We ran DFT (r2SCAN) on LaYCu4Si4 (Cmmm) and found that its E_f is -0.62 eV/atom.